Task: estimate the hybrid DFT (HSE06) result for AgAl3 [P4/nmm, No. 129] (remark: doubtful: it includes the strain energy of another functional's geometry).
Answer: formation enthalpy 0.0 eV/atom

Task: estimate the DFT (r2SCAN) result for RaIrPtSe4O2 [C2, No. 5].
Answer: formation enthalpy -0.8 eV/atom

Task: estimate the GAM result for Hf4Ag3AuCu16 [P-43m, No. 215] (remark: doubtful: it includes the strain energy of another functional's geometry).
Answer: formation enthalpy 0.0 eV/atom

Q: What does DFT-PBEsol give for HgGe2S2 [R-3m, No. 166]?
A: The formation enthalpy is -0.2 eV/atom.

Q: What does hybrid DFT (HSE06) give for Pd6Cu2Ge [C2/m, No. 12] (remark: doubtful: it includes the strain energy of another functional's geometry)?
A: The formation enthalpy is -0.3 eV/atom.

Q: What does DFT-PBEsol give for CoNi2Al2 [R-3m, No. 166]?
A: The formation enthalpy is -0.2 eV/atom.

Task: estimate the DFT (LDA) result for MoWPt4 [Pmmn] (remark: doubtful: it includes the strain energy of another functional's geometry).
Answer: formation enthalpy -0.4 eV/atom

Q: What does r2SCAN+D3(BJ) give for In7GaAl2P6As4 [C2, No. 5] (remark: doubtful: it includes the strain energy of another functional's geometry)?
A: The formation enthalpy is -0.4 eV/atom.